First-principles data

1. Si_Rh defect 2.3 Å beneath the Al/Rh-terminated (110) surface of RhAl: rev-vdW-DF2 (remark: this method missed its lab check on pure metals; metastable, as a structure with a displaced host atom lies lower) substitution energy (Si taken from solid Si, Rh returned to solid Rh) 2.53 eV, segregation energy (from the like site 4.3 Å deep, negative if this site is favored) -0.93 eV
2. Σ5 (210)[001] symmetric tilt grain boundary in bcc W: PBEsol + Landauer transport (remark: the same calculation in r2SCAN missed its lab check) specific resistance 1.32 fΩ m², mean electron reflection probability 55.3 %, Landauer conductance per area 0.4183 ×10¹⁵ S/m²
3. substrate-free ultrathin film of anatase-type TiO2 (parent space group I41/amd, (100) orientation, 6 cation layers), clean slab: one-shot HSE06 on r2SCAN+rVV10 orbitals and geometries (remark: not checked against measurements) surface energy (mean of both faces) 0.67 J/m2
4. sinoite (N2OSi2), iron incorporated on the silicon sublattice, charge -2, spin 2, about C1 symmetry, nucleus: Si with 3 N at 1.64 to 1.75 Å and 1 O at 1.65 Å, 2.97 Å from the atom with the most spin: HSE06 net spin on the atom (in its Voronoi cell) 0.011 electrons, net p spin on the atom (in its PAW sphere) 0.002 electrons, net d spin on the atom (in its PAW sphere) 0.004 electrons
5. AlN (10-10) surface, otherwise clean, reaction NH3(g) + H* → NH2* + H2(g) (exchange with a surface group; the molecule's H atom bonds to the surface group's H atom, and the rest of the molecule stays on the surface) at a surface Al atom, 1.23 nm² supercell: ωB97M-V//r2SCAN+rVV10 (remark: not checked against measurements; a higher saddle may lie on the way; the barrier may be largely the molecule's release from another site; the saddle covers only a later part of the step; the saddle may be that of another motion) activation barrier (from the adsorbed state) 1.04 eV, transition-state energy (relative to the separated reactants) -1.01 eV, reverse barrier (from the adsorbed products) 0.03 eV, overall barrier (largest rise from any state to a later one, desorption included) 1.29 eV
6. gaseous CF3COOH⁻, doublet, anion of: trifluoroacetic acid: ωB97X-D3(BJ) (remark: the ion is at best metastable) zero-point energy 0.970 eV, lowest harmonic wavenumber 84 cm-1, highest harmonic wavenumber 3800 cm-1
7. reaction CO2* → CO* + O* on Al/Ni-terminated NiAl(110) precovered with 8.5 CO per nm², supercell area of 0.94 nm²: harmonic transition-state theory on optB88-vdW//rev-vdW-DF2 (remark: the same calculation in rev-vdW-DF2 missed its lab check on clean surfaces' barriers; the surface itself rearranges) log10 of the forward rate constant in s⁻¹ (200 °C) 2.2, log10 of the forward rate constant in s⁻¹ (300 °C) 3.6, log10 of the forward rate constant in s⁻¹ (400 °C) 4.7, log10 of the backward rate constant in s⁻¹ (300 °C, per site at unit coverages) 0.8, log10 of the reaction probability per collision from the gas (300 °C, if the layer doesn't block it) -8.4
8. In3La (Pm-3m): PBEsol + Boltzmann transport with electron-phonon scattering (remark: the same calculation in r2SCAN missed its lab check on Hall coefficients for a constant mean free path) ordinary weak-field Hall coefficient at 295 K (negative if electron-like) -2.58 ×10⁻¹⁰ m³/C, phonon-limited Hall mobility at 295 K 16 cm²/(V s)